DFT results

one-shot HSE06 on r2SCAN+rVV10 orbitals and geometries predicts that a free-standing (010) film of 6 cation layers cut from monoclinic (P21/c) ZrO2 (with 2 HCl taken up on each face per 27 Å² cell) (remark: not checked against measurements; sensitive to the arrangement of H) has a Δ(E_vac − E_VBM) relative to the bare film (bulk VBM, mean of the two faces) of 0.45 eV.

one-shot HSE06 on r2SCAN+rVV10 orbitals and geometries gives a freestanding (111)-oriented HfO₂ thin film 5 cation layers thick, cut from the ferroelectric orthorhombic Pca2_1 phase (polar c axis, Cl⁻ adsorption on the positive face and H⁺ adsorption on the negative face, 1 of each per 45 Å² surface cell) (remark: not checked against measurements; sensitive to the arrangement of H) a Δ(E_vac − E_VBM) relative to the bare film (bulk VBM, mean of the two faces) of -0.17 eV.

one-shot HSE06 on r2SCAN+rVV10 orbitals and geometries gives a freestanding (111)-oriented Hf₀.₅Zr₀.₅O₂ thin film 5 cation layers thick, cut from the ferroelectric orthorhombic Pca2_1 phase (polar along c, Hf and Zr ordered in alternate layers, positive face carrying 1 extra OH⁻ and negative face 1 extra H⁺ per 45 Å²) (remark: not checked against measurements; sensitive to the arrangement of H) a Δ(E_vac − E_VBM) relative to the bare film (bulk VBM, mean of the two faces) of -0.62 eV.